| Compound | Space group | Case | Theory | Substitution energy [eV] |
|---|---|---|---|---|
| Ge2 Sc2 Te5 | P-3m1 | point defect Mg_Sc, substituted fraction x = 1/8 | rev-vdW-DF2 | 1.71 |
| Ru4AsP | P4mm | Sn substituting for As, 1 in 4 | GGA-PBEsol | 1.01 |